* underdense amorphous InGaZnO$_{4}$ of density 5.53 g/cm³, O atom (bonded to 2 In and 1 Zn; to 3 In without the defect; 2.87 Å from the defect) at an O vacancy holding one H (charge -1; as H on metal; the missing O was bonded to 3 In and 1 Ga; nearest metals Ga at 1.9 Å, In at 2.6 Å, In at 2.7 Å, In at 3.1 Å and Ga at 3.2 Å): DFT-r2SCAN (remark: not checked against measurements; a learned potential made the glass; metals trap two of the electrons, and in HSE06 such forms are almost never as stable as charge +1; includes a lasting rearrangement of the glass; without the cell's charged background, about 0.2 eV higher per unit of positive charge; with the core hole its sign may differ) initial-state O 1s binding-energy shift (relative to its element's mean in the defect-free film) -0.21 eV, initial-state O 1s binding-energy shift (relative to the same atom without the defect) 0.20 eV